When Np₄O₄IBr₃ (I4mm) is calculated with rev-vdW-DF2 (remark: doubtful: the cell and its end members may not have kept one structure), the energy of mixing from NpOI and NpOBr in the P4/nmm structure is 7.116 meV/atom.